We ran HSEsol on the tungsten molybdenum oxide WMoO4 [P21, #4] and found that its magnetic moment per atom is 0.00 Bohr magnetons per atom.
When the hafnium tantalum nitride HfTa3N6 [P21/m, #11] is calculated with r²SCAN, the D_calc is 13.14 g/cm³, the formation energy ΔEcp relative to the most competing phases is 52 meV per atom, the cohesive energy is 7.27 eV atom⁻¹ and the total DOS at the Fermi energy is 0.13 per eV per atom.
When the Ca-Cu compound CaCu5 [P6/mmm, #191] (compare: elements) is calculated with PBEsol, the V0 (PBEsol) is 14.48 Å³/atom and the formation energy calculated with the PBEsol functional is -0.105 eV atom⁻¹.
When triclinic strontium pyrovanadate is calculated with a test of r²SCAN+U's magnetic order (no splitting calculated) (remark: not an altermagnet), the mean AM spin splitting at the HSE06 level is 0.000 eV.
We ran r²SCAN+U on Li9V5Si2O16 [P-1, #2] and found that its volume per atom is 8.5 Å³/atom.
We ran r²SCAN on a (0 1 0) slab of Sc-Ni-Pb compound Sc2Ni2Pb [Cmmm, #65] (NM calculation) and found that its specific surface energy is 1.18 J/m^2.
We ran r²SCAN on the holmium copper germanide Ho3Cu4Ge4 [Immm, #71] and found that its bulk elastic modulus is 110 GPa.
We ran r²SCAN+DMFT at 600 K with a fixed double counting, paramagnetic on Co2TiGe [Fm-3m] and found that its energy gap from paramagnetic DMFT is 0.0 eV, its largest instantaneous local magnetic moment along one axis from DMFT is 1.54 μ_B and its max. long-lived local moment mz (DMFT, PM phase) is 0.44 μ_B.
When spinel CdIn2O4 [Fd-3m] is calculated with r²SCAN+rVV10, the bulk elastic modulus is 152 GPa.
When the hafnium selenide HfSe [P-6m2, #187] is calculated with r²SCAN+rVV10, the magnetic moment per atom is 0.00 Bohr magnetons per atom.
When the Ti-Tc-Sn compound Ti3Tc2Sn [P-3m1, #164] is calculated with r²SCAN, the D_calc is 7.93 g/cm³, the formation energy ΔEcp relative to the most competing phases is -18 meV per atom, the cohesive energy is 5.50 eV atom⁻¹ and the total DOS at the Fermi energy is 0.19 per eV per atom.
When Cd(NH2)I [Pmma, #51] is calculated with HSE06, the computed band gap is 3.43 eV.